First-principles data

According to mBEEF, a (001)-oriented surface of As4 Si2 Sr3 in C2/c, #15 (slab thickness = 12.4 Å) has an electron affinity (EA) of 2.93 eV.